HSE gives a Ga dangling bond (backed by three N) with Ge in place of the Ga near the interface of Si3N4 on the polar faces of GaN (0.6 Å into the GaN from interface 1, the Ga face, (0001), of GaN against Si3N4) (remark: one site in one model; this method missed its lab check) an energy of the +2/+1 transition level relative to the valence-band edge of GaN of 1.11 eV and an energy of the +1/0 transition level relative to the valence-band edge of GaN of 1.50 eV. r²SCAN gives a V_N–H complex near the SiO2/polar GaN interface (depth 1.3 Å in the GaN, Ga-polar (0001) face against SiO2, interface 1) (remark: one site in one model; includes a wider rearrangement of the stack; its depth differs with its charge; the same calculation in HSE06 missed its lab check) an energy of the +2/0 transition level relative to the valence-band edge of GaN of 1.38 eV.